Simulation summary

compound, method, "forward barrier Ea,fwd, referenced to the adsorbed reactant [eV]"
dissociation of adsorbed CH3CH2CH2 into CH3CH2CH* and H* on Al-terminated θ-CuAl2(001), RPBE//rev-vdW-DF2, 1.66